β-MoSi2 in P6222, interstitial F | hybrid DFT (HSE06) | nearest-neighbour F–Si distance, charge state +1 1.75 Å | nearest-neighbour F–Si distance, charge state -1 1.68 Å